## corundum-type gallium(III) oxide (0001), 9.0 Å film
PBE+D4 results
electron affinity (EA): 4.0 eV
lab value: Ga2O3 (C2/m): electron affinity = 4 eV (approximate)

## WMoS₂Se₂ (No. 187), niobium atom occupying a tungsten lattice site, 1 in 4
PBE+D3(BJ) results
cell length a: 3.231 Å
unit cell dimension c: 12.35 Å
⟨dNN⟩ (dopant site, 6-fold coordination): 2.554 Å
ΔV/V (per-atom volumes): 0.573 %